DFT results

When hydrogen at an interstitial site in CuZn2AlSe4 (I-42m) is calculated with r²SCAN, against HSE06's band edges, the donor transition level below the conduction band minimum is 0.95 eV, the acceptor CTL w.r.t. VBM is 1.29 eV, the depth of the defect's deepest level from the nearer band edge is 0.95 eV and the formation energy of interstitial H⁺ with the Fermi level at the valence band maximum is 0.86 eV.
We ran HSE on CdAl2Te4 (Pmn21) (carriers: electrons) and found that its smallest principal electron effective mass (HSE06) is 0.18 m0, its maximum eigenvalue of the electron effective mass tensor at the HSE06 level is 0.53 m0, its assured electron density-of-states effective mass (HSE06) is 0.26 m0, its electron complexity factor (HSE06) is 1.7, its assured N_v*K* for electrons (HSE06) is 1 and its min[E_CB2(k) − E_CB1(k)] for k near the CBM (HSE06) is 0.07 eV.
When Fe3RuPd12 (P4/mmm) is calculated with r²SCAN, the net magnetization is 1.1 μ_B/atom.
We ran r²SCAN on LiSrBeO(BO3) (P31c) and found that its formation enthalpy is -2.8 eV atom⁻¹.
When Gd8Si4O19 (P2_1) is calculated with r²SCAN, the average volume per atom is 13 Å^3/atom.
We ran r²SCAN on La3Y2Hf5N10 (R-3m) and found that its bulk elastic modulus is 201 GPa.
We ran r²SCAN+rVV10 on Si4B2O11 (P-1) and found that its average volume per atom is 15 Å^3/atom.
When PtAsP (P2_13) is calculated with the study of doping limits (r²SCAN, against HSE06's band edges), the Fermi-level limit for hole doping, measured upward from the top of the valence band is -1.17 eV and the n-type doping limit below the conduction band minimum is -0.84 eV.
When LiZnTi4O8 (F-43m) is calculated with r²SCAN, the average volume per atom is 11 Å^3/atom.
We ran HSE on Li10BaLa4Al4SiO20 (Cm) and found that its average volume per atom is 11 Å^3/atom.
When Cs2SiP2 (Ibam) is calculated with r²SCAN, the net magnetization is 0.0 μ_B/atom.
When PrNdF6 (P321) is calculated with HSE (remark: 4f levels left out), the theoretical direct gap E_g^dir is 9.97 eV.